Compound	Space group	Case	Method	Result
AgBi	Pmma	-	DFT-PBEsol	density of states within about 0.4 eV of the Fermi energy 0.390 states/eV per atom
N<sub>2</sub>TiV	P-3m1	3:3 superlattice	DFT-PBEsol	average volume per atom 8.9 Å³/atom